Calculated properties

- monoclinic ordered CdS0.25Se0.75 (Pm), neutral interstitial cadmium (Cd_i), 32-atom simulation cell: PBEsol (remark: doubtful) total spin moment ms of the cell 0.132 Bohr magnetons, highest spin moment of any atom 0.035 Bohr magnetons
- LiMnO2 (Fddd), Zn substituting for Li, 1 in 8: optPBE-vdW total spin moment ms of the cell 1 Bohr magnetons, highest spin moment of any atom 4.247 Bohr magnetons
- tetragonal Na4NpO5 (I4/m), phosphorus-for-oxygen substitution (PO) (6-fold site), sublattice concentration 1/20: PBEsol+SOC (remark: doubtful: the moment doesn't fit the electron count, so bands are partly filled on this k-mesh) total spin moment ms of the cell 2.412 Bohr magnetons, highest spin moment of any atom 0.966 Bohr magnetons, maximum magnitude of the site-projected orbital moment 0.606 Bohr magnetons
- In6AlP5Sb2 (R3m), neutral Sb vacancy (next to 1 Al and 3 In), 42-atom cell: LDA (remark: doubtful: the moment doesn't fit the electron count, so bands are partly filled on this k-mesh) total spin moment ms of the cell 0.550 Bohr magnetons, highest spin moment of any atom 0.058 Bohr magnetons
- tetragonal silver tetrathioarsenate (I-42m), bismuth-for-sulfur substitution (BiS), sublattice concentration 1/32: PBEsol (remark: doubtful: the moment doesn't fit the electron count, so bands are partly filled on this k-mesh) total spin moment ms of the cell 0.740 Bohr magnetons, highest spin moment of any atom 0.143 Bohr magnetons
- monoclinic YScGa2N4 (P2/m), neutral yttrium monovacancy (VY), 32-atom simulation cell: r2SCAN+D3(BJ) total spin moment ms of the cell 3 Bohr magnetons, highest spin moment of any atom 0.360 Bohr magnetons
- orthorhombic CdZn3STe3 (Pmm2), antimony-for-tellurium substitution (SbTe) (next to 2 Cd and 2 Zn), sublattice concentration 1/12: r2SCAN (remark: doubtful: the moment doesn't fit the electron count, so bands are partly filled on this k-mesh) total spin moment ms of the cell 0.778 Bohr magnetons, highest spin moment of any atom 0.193 Bohr magnetons
- Cr2FeGaN (P4/mmm), neutral Fe-on-Cr antisite, 30-atom cell: HSE12s total spin moment ms of the cell 60.25 Bohr magnetons, highest spin moment of any atom 3.242 Bohr magnetons
- rhombohedral Bi2FeAlO6 (R-3), neutral aluminum-on-iron antisite (AlFe), 40-atom simulation cell: r2SCAN (remark: not the ground state) total spin moment ms of the cell 15 Bohr magnetons, highest spin moment of any atom 4.053 Bohr magnetons
- monoclinic AgNCO (P21/m), tin-for-nitrogen substitution (SnN), sublattice concentration 1/8: rVV10 total spin moment ms of the cell 1 Bohr magnetons, highest spin moment of any atom 0.103 Bohr magnetons
- rock-salt BaO (Fm-3m), Gd substituting for Ba, 1 in 16: HSE06 (remark: doubtful) total spin moment ms of the cell 6.75 Bohr magnetons, highest spin moment of any atom 6.851 Bohr magnetons
- monoclinic CaP2N4 (Cc), molybdenum-for-phosphorus substitution (MoP) (site 2 of 2), sublattice concentration 1/8: LDA total spin moment ms of the cell 1 Bohr magnetons